bare β-Ga2O3(010), surface Ga atom (bonded to 3 O, and to F of the adsorbate; 0.1 Å below the adsorbate-free surface's top heavy atom; Ga-O 1.76 to 1.87 Å, Ga-adsorbate F 1.97 Å) beside reacted HF (split into F (on Ga) and H (on O)), coverage 0.73 per nm² by PBEsol ΔSCF on r2SCAN+rVV10 geometries (remark: its lab check passed, but had no case like this; the surface is metastable, as it has a lower form; other products may be lower) -> Ga 2p3/2 core-level shift with respect to the substrate line 0.29 eV